{"formula": "orthorhombic ordered Cs0.5Rb0.5CN", "sg": "Pmm2, orthorhombic", "xc": "r2SCAN", "remark": "doubtful: the cell and its end members may not have kept one structure", "mixing energy relative to RbCN and CsCN in the Pmmn structure [meV/atom]": 9.947}